Computed values

According to PW91, SrNi2Ge2 in I4/mmm has a density of states within about 0.2 eV of the Fermi energy of 0.630 states/eV per atom.
According to r2SCAN+rVV10, CdSiSbCl in P3m1 has a density of states within about 0.2 eV of the Fermi energy of 0.498 states/eV per atom.
At the GGA-PBEsol level, Ni₆PtPd in P4/mmm shows a density of states within about 0.2 eV of the Fermi energy of 1.577 states/eV per atom, a spin polarization near the Fermi level of -68.58 % and a maximum atom-resolved spin moment of 0.771 μB.
According to optB86b-vdW, RuPt2NiSi2 in R-3m has a density of states within about 0.2 eV of the Fermi energy of 0.884 states/eV per atom.
At the GGA-PBEsol level, GaPb₄ in I4/mmm (remark: doubtful: the k-mesh, or the interpolation on it, may be too coarse) shows a density of states within about 0.2 eV of the Fermi energy of 0.443 states/eV per atom.
According to rev-vdW-DF2, MoWN₂ in Imm2 (+1% uniaxial strain along [010]) has a density of states within about 0.2 eV of the Fermi energy of 0.436 states/eV per atom.
According to WC, W₆TaTi in Pmmm (+0.8% biaxial strain in the (001) plane) has a density of states within about 0.2 eV of the Fermi energy of 0.512 states/eV per atom.
According to LAK, TiAlHf₂C₄ in Pmmm has a density of states within about 0.2 eV of the Fermi energy of 0.316 states/eV per atom.
According to WC, CuPdCo4Pt2 in P2/m has a density of states within about 0.2 eV of the Fermi energy of 1.093 states/eV per atom, a spin polarization near the Fermi level of -68.33 % and a maximum atom-resolved spin moment of 1.832 μB.
At the LDA level, Co2MoVP4 in P-6m2 (+3% uniaxial strain along [0001], other dimensions held) shows a density of states within about 0.2 eV of the Fermi energy of 0.444 states/eV per atom, an E(ε) − E(0) of 13.60 meV/atom and a uniaxial tensile stress (negative in compression) of 11.62 GPa.
According to r2SCAN+rVV10, MnCuRbN₂ in P-4m2 (at 6 GPa) has a density of states within about 0.2 eV of the Fermi energy of 0.322 states/eV per atom, a spin polarization near the Fermi level of 100 % and a maximum atom-resolved spin moment of 3.259 μB.
At the GGA-PBEsol level, Cu₃Co₇ in Amm2 (+2% uniaxial strain along [010]) shows a density of states within about 0.2 eV of the Fermi energy of 0.810 states/eV per atom, a spin polarization near the Fermi level of -55.47 %, a maximum atom-resolved spin moment of 1.646 μB, an E(ε) − E(0) of 3.572 meV/atom and a uniaxial tensile stress (negative in compression) of 4.953 GPa.